DFT results

Within VASP (HSE06 single points, Freysoldt), threefold vacancy beside Sc and Al in HfO2, 4.4 nm on 3.58 nm of SiO2 is found to have a binding energy of 2.02 eV, a memory window of 2.65 V, a log10 of the retention time in s of 5.79 and a log10 of the erase time in s of -3.77.